DFT results

compound & case & functional & remark & log10 of the net rate per site in s⁻¹, ignoring competing reactions (150 °C) & log10 of the net rate per site in s⁻¹, ignoring competing reactions (250 °C) & log10 of the net rate per site in s⁻¹, ignoring competing reactions (350 °C) \\
\hline
amorphous SiO$_{2}$ with 4.1 OH per 100 Å² of surface & reaction O-[C5H13O2Si]* + Hf(OtBu)4 → O-Hf(OtBu)3* + [C5H13O2Si]OtBu (Hf(OtBu)4 = tetrakis(tert-butoxo)hafnium) at a full inhibitor layer of trimethoxy(propyl)silane (bound by Si(nPr)(OMe)3 + H* → SiC5H13O2* + CH4O; 2.8 per nm²), lateral cell area 1.45 nm², under 10 Pa of gas & transition-state theory on HSE06-D3(BJ)//r2SCAN+rVV10 & not checked against measurements; from a constrained structure, not a true saddle; one patch of a glass that a learned potential made; the final products' energy is unknown; the slab has a lower form; with estimated vibrations & -67.4 & -56.1 & -48.4 \\